Crystal  Space group  Method  Bare conduction-electron plasma energy E$_p$ [eV]  Lowest unscreened intraband plasma energy over electric-field directions [eV]  Lowest bulk plasmon energy [eV]  Plasmonic quality factor −ε$_1$/ε$_2$ at 633 nm  Percentage of solar radiation absorbed by an opaque slab [%]  Daylight transmittance of a 10 nm film [%]
orthorhombic Ca$_2$Cu$_3$  Cmce  r2SCAN meta-GGA  4.53  3.27  9.42  1.2  31  45